We ran r²SCANh on the magnesium vanadium oxide MgV$_2$O$_6$ (space group C2/m, no. 12) ((010) biaxial strain, ε = -0.8%) and found that its calculated VBM–CBM gap is 4.00 eV.
We ran vdW-DF2 on HgInCl (space group F-43m) and found that its calculated VBM–CBM gap is 1.33 eV.
We ran HSE on the yttrium copper telluride YCu$_5$Te (space group P4/mmm, no. 123) and found that its calculated VBM–CBM gap is 0.00 eV.
We ran HSE on Sc$_2$S$_2$Te (space group Immm, no. 71) ((100) biaxial strain, ε = +4.5%) and found that its calculated VBM–CBM gap is 1.40 eV.
When the gold aluminum rhodium sulfide Au$_3$AlRh$_2$S$_6$ (space group C2/m, no. 12) is calculated with GW (G0W0 from HSE06), the calculated VBM–CBM gap is 2.32 eV.
We ran WC on ordered Si$_{0.5}$Ge$_{0.25}$Sn$_{0.25}$ (space group P3m1, no. 156) ((10$\bar{1}$0) biaxial strain, ε = -1%) and found that its calculated VBM–CBM gap is 0.00 eV.
When Li2Mg2TlGaO6 (space group C2) is calculated with HSE, the calculated VBM–CBM gap is 3.13 eV.
We ran MVS on SrCaO2 (space group P4/mmm) (3 + 3 superlattice) and found that its calculated VBM–CBM gap is 4.03 eV.